{"compound": "reaction Al(Me-amd)(CH3)* → Al(CH3)* + Me-amd* on Ru(10-11)", "system": "Me-amd: N,N'-dimethylacetamidinate", "method": "r2SCAN+rVV10//rev-vdW-DF2", "remark": "this method puts whole depositions too far uphill", "reaction energy with each species adsorbed separately [eV]": -0.37}
{"compound": "SiI3OH* → SiI3* + OH* on Si-terminated tetragonal WSi2(112)", "method": "rev-vdW-DF2", "remark": "not checked against measurements", "reaction energy with each species adsorbed separately [eV]": -1.37}
{"compound": "amorphous MoO3 with 4.1 OH per nm² (a model of molybdenum's native oxide)", "system": "reaction O-H* + MoO2(acac)2 → O-MoO(OH)(acac)2* (MoO2(acac)2 = bis(acetylacetonato)dioxomolybdenum), 1.46 nm² cell", "method": "HSE06-D3(BJ)//r2SCAN+rVV10", "remark": "not checked against measurements; one patch of a glass that a learned potential made", "reaction energy to the adsorbed products, relative to the separated reactants [eV]": -0.63}
{"compound": "OH-terminated amorphous TiO2 (4.1 OH nm⁻²)", "system": "reaction [C2H5O]* + Ru(tmm)(CO)3 → [C2H5O]Ru(tmm)(CO)2* + CO (Ru(tmm)(CO)3 = tricarbonyl(trimethylenemethane)ruthenium) at a full inhibitor layer of ethanol (bound by EtOH + OH* → C2H5O* + H2O; 4.1 per nm²), 1.46 nm² of surface per supercell", "method": "rev-vdW-DF2//r2SCAN+rVV10", "remark": "not checked against measurements; one patch of a glass that a learned potential made", "reaction energy to the adsorbed products, relative to the separated reactants [eV]": 0.84}
{"compound": "the reaction Ti(C6H6)* → Ti* + C6H6* on Si-terminated C54-TiSi2(111)", "method": "rev-vdW-DF2", "remark": "this method puts whole depositions too far uphill", "reaction energy with each species adsorbed separately [eV]": 1.49}
{"compound": "OH-terminated amorphous SiO2 (4.1 OH nm⁻²)", "system": "reaction O-H* + Hf(MeCp)2Me(OMe) → O-Hf(MeCp)2(OMe)* + CH4 (Hf(MeCp)2Me(OMe) = methoxo(methyl)bis(methylcyclopentadienyl)hafnium), 1.45 nm² of surface per supercell", "method": "rev-vdW-DF2//r2SCAN+rVV10", "remark": "not checked against measurements; one patch of a glass that a learned potential made; the reference surface relaxed to a lower form; the slab has a lower form", "reaction energy to the fully separated products, referenced to the separated reactants [eV]": -2.74}
{"compound": "(111) surface of iridium carrying 1.0 F per nm² on the terrace", "system": "etch step *IrF3 + *F → IrF4(g) (the Ir is an adatom, and takes F from the terrace), periodic surface cell, 1.02 nm² in area", "method": "r2SCAN+rVV10", "remark": "not checked against measurements", "reaction energy with the adsorbed products as the final state [eV]": 0.53, "E(adsorbed product, lowest form found) − E(reactant state) [eV]": 0.47}
{"compound": "reaction WO(Cp)* → WO* + (Cp)* on W(110)", "method": "r2SCAN+rVV10//rev-vdW-DF2", "remark": "this method puts whole depositions too far uphill", "reaction energy with each species adsorbed separately [eV]": 0.35}
{"compound": "the reaction MoBr* + H* → Mo* + HBr* on Mo(321)", "method": "rev-vdW-DF2", "remark": "this method puts whole depositions too far uphill", "reaction energy with each species adsorbed separately [eV]": 2.72}
{"compound": "adsorbate-free α-Al2O3(0001)", "system": "etch step *OH + *OH → *O + H2O(g) (H2O forming from OH and a neighbouring OH; once the site has reacted with 2 HBr), simulation box with 1.37 nm² in-plane area", "method": "RPBE//r2SCAN+rVV10", "remark": "not checked against measurements; may include halogens' moves to other cations; other bonds change too; the initial surface may have a lower form", "reaction energy (to the separated products, at the best site found) [eV]": 1.51}
{"compound": "*Ta(NH)Cl2 → *Ta(HCl)NCl on ε-TaN(10-11) (N-terminated)", "method": "rev-vdW-DF2", "remark": "this method puts whole depositions too far uphill", "reaction energy with each species adsorbed separately [eV]": 2.32}
{"compound": "Ti(NH)Cl4* → TiCl4* + NH* on N/Ti-terminated TiN(100)", "method": "optB88-vdW//rev-vdW-DF2", "remark": "this method puts whole depositions too far uphill", "reaction energy with each species adsorbed separately [eV]": 0.27}
{"compound": "SiH3Cl* → SiH3* + Cl* on Si-terminated TiSi(210) (b < c < a)", "method": "rev-vdW-DF2", "remark": "not checked against measurements", "reaction energy with each species adsorbed separately [eV]": -0.21}
{"compound": "Cu(110) (clean surface)", "system": "reaction HfCl4 → HfCl3* + Cl*, 1.08 nm² of surface per supercell", "method": "optB88-vdW//r2SCAN+rVV10", "remark": "not checked against measurements", "ΔE, separated reactants → adsorbed products, annealed surface [eV]": -1.36}
{"compound": "the reaction Al(N(CH3)2)I2* → AlI2* + N(CH3)2* on Al-terminated θ-CuAl2(001)", "method": "r2SCAN+rVV10//rev-vdW-DF2", "remark": "this method puts whole depositions too far uphill", "reaction energy with each species adsorbed separately [eV]": 0.28}
{"compound": "surface reaction CH3C(O)CHCCH_ads → CH2C(O)CHCCH_ads + H_ads on IrAl(110), Al/Ir termination", "method": "r2SCAN+rVV10//rev-vdW-DF2", "remark": "not checked against measurements", "reaction energy with each species adsorbed separately [eV]": -0.18}